{"formula": "AlSb/In0.1875Al0.8125P0.125Sb0.875 on InAs(001)", "xc": "HSE06+SOC", "electron barrier from the first layer into the second layer [eV]": -0.030, "hole barrier from the first layer into the second layer [eV]": -0.031, "theoretical energy gap of the first layer [eV]": 1.419, "theoretical energy gap of the second layer [eV]": 1.359}
{"formula": "AlxGa1−xN (x = 0.8125)/AlxGa1−xN (x = 0.5625) on AlN(0001)", "xc": "HSE06+SOC", "electron barrier from the first layer into the second layer [eV]": -0.370, "theoretical energy gap of the first layer [eV]": 5.180, "theoretical energy gap of the second layer [eV]": 4.539}